Calculated properties

formula	case	theory	remark	local s spin magnetization inside the PAW sphere [electrons]
amorphous InGaZnO4	H atom (neighbours Zn at 1.98 Å (which has 4 O); nearest O at 2.37 and 2.39 Å) with the most spin in its sphere at interstitial H (charge 0; as H on metal; nearest metals Zn at 2.0 Å, Ga at 2.3 Å, Ga at 2.5 Å, Zn at 2.6 Å and Zn at 2.7 Å)	HSE06 on r²SCAN geometries	a learned potential made the glass; the structure isn't a minimum in HSE06; this form is never the stable one in HSE06	0.309